With GGA-PBE, we obtain for the potassium magnesium antimonide KMg4Sb3 in P4/mmm an enthalpy of formation of -0.48 eV per atom.

With GGA-PBE, we obtain for the cobalt beryllium boride CoBeB in P4/nmm an enthalpy of formation of -0.26 eV per atom.

Calculations on Ca3Fe2Si3O12 in Ia-3d with r2SCAN+U yield an enthalpy of formation of -2.97 eV per atom. In experiments on it, the formation enthalpy is -5769.1 kJ/mol (andradite, 298 K).

With r2SCAN+rVV10, we obtain for the sodium platinum antimonide NaPtSb in P6_3/mmc an enthalpy of formation of -0.47 eV per atom.

With GGA-PBE, we obtain for fluorite-type PtGa2 in Fm-3m an enthalpy of formation of -0.57 eV per atom.

With r2SCAN+rVV10, we obtain for rubidium dibromoiodide (RbIBr2) in Pa-3 an enthalpy of formation of -1.07 eV per atom.

Calculations on lead zinc tungstate (Pb2ZnWO6) in Imm2 with r2SCANh yield an enthalpy of formation of -1.78 eV per atom.

With r²SCAN, we obtain for Ba3Ti4F18 in R3 an enthalpy of formation of -3.85 eV per atom.

With r²SCAN, we obtain for BaPd2Zn3 intermetallic in Cmcm an enthalpy of formation of -0.53 eV per atom.

With r²SCAN, we obtain for NiMnO2 in Fd-3m an enthalpy of formation of -1.53 eV per atom.

With GGA-PBE, we obtain for the titanium tin silicide Ti5Sn2Si in I4/mcm an enthalpy of formation of -0.52 eV per atom.

Calculations on Cs3Sn2I9 in P3m1 with r2SCAN+rVV10 yield an enthalpy of formation of -1.07 eV per atom.

Calculations on Ba2MnScO5 in Pmc21 with r2SCAN+U yield an enthalpy of formation of -3.02 eV per atom.

With r²SCAN, we obtain for GdNi4In intermetallic in F-43m an enthalpy of formation of -0.34 eV per atom.

With r2SCAN+rVV10, we obtain for the lead manganese niobium oxide Pb2MnNbO6 in Cm an enthalpy of formation of -2.11 eV per atom.

With PBE+U, we obtain for the nickel cobalt oxide NiCoO2 in Fd-3m an enthalpy of formation of -1.18 eV per atom.

With r2SCAN+rVV10, we obtain for Nd2GeS in I4_1/amd an enthalpy of formation of -1.74 eV per atom.

Calculations on Nb2FeSi2 in P4/mbm with r²SCAN yield an enthalpy of formation of -0.53 eV per atom.

Calculations on MoReC in P63mc with GGA-PBE yield an enthalpy of formation of 0.02 eV per atom.

With r2SCAN+rVV10, we obtain for the lithium copper sulfide LiCu3S2 in Ibam an enthalpy of formation of -0.46 eV per atom.

With r2SCAN+rVV10, we obtain for Gd3NCl6 in P-1 an enthalpy of formation of -2.53 eV per atom.

With GGA-PBE, we obtain for the neodymium palladium oxide NdPd2O4 in I4_1/a an enthalpy of formation of -1.54 eV per atom.

With r2SCAN+rVV10, we obtain for the potassium mercury oxide K4Hg3O4 in P4/mmm an enthalpy of formation of -1.08 eV per atom.

With HSE, we obtain for Li2SrP4O12 in C2 an enthalpy of formation of -2.47 eV per atom.

Calculations on selenium monosulfide (SeS) in C2 with r²SCAN yield an enthalpy of formation of 0.03 eV per atom.

With GGA-PBE, we obtain for Li2HfO3 in C2/c an enthalpy of formation of -2.77 eV per atom. As measured, Li2HfO3 (C2/c) has a formation enthalpy of -1774 kJ/mol (monoclinic, 298 K).

Calculations on the sodium thallium telluride NaTl3Te4 in I422 with HSEsol yield an enthalpy of formation of -0.37 eV per atom.

With GGA-PBE, we obtain for Al4SiC4 in P6_3mc an enthalpy of formation of 0.02 eV per atom.

Calculations on the lutetium magnesium selenide Lu2MgSe4 in Imma with r2SCAN+rVV10 yield an enthalpy of formation of -1.88 eV per atom.

Calculations on the thallium silver cadmium selenide TlAgCdSe2 in P3m1 with r2SCAN+rVV10 yield an enthalpy of formation of -0.44 eV per atom.

With GGA-PBE, we obtain for Heusler Cu2TiIn an enthalpy of formation of -0.12 eV per atom.

Calculations on the cesium thallium iodide CsTl4I5 in P4/mmm with rev-vdW-DF2 yield an enthalpy of formation of -0.82 eV per atom.